Simulation summary

According to DFT-r2SCAN, tetragonal EuNi2P2 in I4/mmm has a maximum local spin magnetic moment μ_spin within a sphere of 6.63 Bohr magnetons.